[PBEsol+DMFT] ScRuZn2 intermetallic (I4/mmm): largest lasting magnetic moment of any d shell in the paramagnetic regime = 0.083 μ_B, maximum equal-time d-shell moment = 1.392 μ_B, quasiparticle mass enhancement factor m*/mb = 1.095
[PBEsol+DMFT] LaNi (C2/m): largest lasting magnetic moment of any d shell in the paramagnetic regime = 0.088 μ_B, maximum equal-time d-shell moment = 1.011 μ_B, quasiparticle mass enhancement factor m*/mb = 1.154